First-principles data

bare Cu(111) surface, ordered monolayer of the carboxylic acid C7HF5O2 (R-COOH → RCOO* + ½ H2, R = pentafluorophenyl), surface density 3.64 molecules per nm², 2 in each cell by r2SCAN+rVV10 on rev-vdW-DF2 geometries (remark: not checked against measurements) -> reaction energy per molecule (from the uncoated surface and the gas, negative if favourable) -1.36 eV, work function of the uncoated surface 4.93 eV
amorphous oxide with a metal composition of In:Ga:Zn = 1:3:2, Ga atom (neighbours O at 1.78, 1.84, 1.84 and 1.95 Å; nearest metal Zn at 2.95 Å; 4.88 Å from the defect) at an O vacancy (charge +1; the missing O was bonded to 1 In and 2 Ga; nearest metals Ga at 1.8 Å, Ga at 1.9 Å, In at 2.7 Å, Zn at 3.4 Å and In at 3.5 Å) by LAK on r2SCAN geometries (remark: a learned potential made the glass; this form is never the stable one in HSE06) -> net s spin on the atom (in its PAW sphere) 0.001 electrons, net p spin on the atom (in its PAW sphere) 0.003 electrons, net d spin on the atom (in its PAW sphere) 0.002 electrons
amorphous HfO2 surface at a coverage of 6.7 OH per nm², C atom (in C5HF6O2; bonded to 3 F and C; one of 2 alike) of reacted hexafluoroacetylacetone (enol) (split into C5HF6O2 (on Hf) and H (on O)), adsorbed at a surface density of 0.84 × 10¹⁴ per cm² by PBEsol ΔSCF on r2SCAN+rVV10 geometries (remark: its lab check passed, but had no case like this; one small patch, and a learned potential made the glass; other products may be lower) -> core-level C 1s binding energy (from the vacuum level of the adsorbate-free surface, calibrated to one measured line) 296.63 eV
SnCl2 + SiH4 → Sn(SiH3)Cl + HCl (silylation, gas phase) by transition-state theory with Eckart tunneling on PBE0-D3(BJ)//ωB97X-D3(BJ) (remark: not checked against measurements) -> log10 of the rate constant in cm³ molecule⁻¹ s⁻¹ (100 °C, high-pressure limit) -29.0, log10 of the rate constant in cm³ molecule⁻¹ s⁻¹ (200 °C, high-pressure limit) -25.5, log10 of the rate constant in cm³ molecule⁻¹ s⁻¹ (300 °C, high-pressure limit) -23.1, log10 of the rate constant in cm³ molecule⁻¹ s⁻¹ (400 °C, high-pressure limit) -21.5
a free-standing (001) film of 6 cation layers cut from polar orthorhombic (Pca21) ZrO2, polar axis c, with 1 × (3 O replaced by 2 N) on each face per 27 Å² cell, faces named by its polarization as cut by one-shot HSE06 on r2SCAN+rVV10 orbitals and geometries (remark: not checked against measurements; the film left that phase as it relaxed, and what it became depends on the search) -> excess energy per surface area (mean of both faces, relative to the crystal and free NH3 and H2O at 0 K) 4.389 J/m², energy relative to the bulk monoclinic (P21/c) phase and free NH3 and H2O at 0 K 1281.1 meV per cation
wurtzite AlN, O substitutional on N neighboring an O substitutional on N, charge 0, atom: Al with 1 O at 1.80 Å, 2 N at 1.89 to 1.90 Å and 1 Al at 2.56 Å, 1.8 Å from the defect by PBEsol ΔSCF on r2SCAN geometries (remark: such values missed their lab check, which had only other elements) -> core-level Al 2p binding-energy shift (relative to the perfect crystal) -0.29 eV
AlN (wurtzite), Be content 8.33% and Sn content 8.33% of cation sites, fully relaxed, single Al40Be4Sn4N48 SQS by DFT-PBEsol (remark: the same calculation in r2SCAN+rVV10 missed its lab check) -> optical permittivity perpendicular to c 4.87, optical permittivity along c 5.19
GaN (P63mc) with Se on 2.08% of the N sites (9.2×10²⁰ cm⁻³), periodic array of neutral dopants, at the undoped r2SCAN lattice by DFT-r2SCAN (remark: the same calculation in HSE06 missed its lab check) -> change from spin-orbit coupling in the optical effective mass (undoped host with as many electrons in rigid bands) 0.0 %
NH2- and NH-covered beta-phase Si3N4(0001) (6.0 and 6.0 per nm², respectively), C atom (in C5H15N2Si; bonded to 3 H and Si) of the adsorbed product of the step N-H* + SiMe2(NMe2)2 → N-SiMe(NMe2)2* + CH4, adsorbed at a surface density of 0.67 × 10¹⁴ per cm² by r2SCAN+rVV10 (remark: the product may have lower forms) -> bond length C-H 1.09 Å, bond length C-Si 1.87 Å, height above the adsorbate-free surface's top heavy atom 2.2 Å
interstitial Ru atom in OSG (SiCOH) with two methyl groups per three Si atoms, charge state 0, averaged over cells by DD-PBE0 on r2SCAN geometries (remark: not checked against measurements; the glass is a bond-switching model; a saddle is unconfirmed; a lower path may be missing; an electronic state is unsure) -> barrier to migrate 10 Å from its lowest site 3.53 eV
gas-phase dissociation AlMe2(OMe) → AlMe2 + OCH3 by CCSD(T)//ωB97X-D3(BJ) (remark: not checked against measurements) -> bond dissociation energy at 0 K 5.09 eV
Al on Mo's site in free-standing monolayer 2H-MoTe2 by r2SCAN+rVV10 (remark: not checked against measurements) -> formation energy when neutral (from fcc Al and bcc Mo) 2.16 eV
initially bare NiAl(110), after adsorbing 1.1 S per nm², reaction S(g) → S(surface), 0.92 nm² cell by rev-vdW-DF2//r2SCAN+rVV10 (remark: r2SCAN+rVV10 missed its lab check) -> mean reaction energy (from zero up to this coverage) -4.92 eV
gas-phase bond fission of SnBrI yielding SnI + Br by PBE0-D3(BJ)//ωB97X-D3(BJ) (remark: not checked against measurements) -> bond dissociation energy at 0 K 3.30 eV
adlayer of tmeda on Al/Co-terminated CoAl(110), 1.6 nm² cell, tmeda: tetramethylethylenediamine by optB88-vdW//rev-vdW-DF2 (remark: not checked against measurements; at best metastable in rev-vdW-DF2) -> mean adsorption energy per adsorbate (negative if bound) (2.5 per nm²) -1.00 eV
clean Ru(0001) surface, reaction MoO2Cl2 → MoOCl2* + O* at a full inhibitor layer of acetylacetone (enol) (bound by Hacac → C5H7O2* + ½ H2; 2.5 per nm²), 1.57 nm² supercell by optB88-vdW//r2SCAN+rVV10 (remark: not checked against measurements; the inhibitors move aside, over an unknown barrier) -> transition-state energy (relative to the separated reactants) -0.54 eV, activation barrier (from the adsorbed state) 0.46 eV, shift of the transition-state energy by the inhibitor (inhibited less uninhibited surface, each at its best site) 1.93 eV, reaction energy (from the separated reactants to the adsorbed products) -0.92 eV